r²SCAN+U run on La2CoIrO6 (#14) finished: magnitude of CQ(Co) = 100 MHz, maximum cobalt nuclear quadrupole resonance (NQR) frequency = 21.4 MHz
r²SCAN run on YPd2GeSi (#107) finished: absorptive part of the interband relative permittivity at 3 eV = 8.5, absorptive part of the interband relative permittivity at 5 eV = 7.6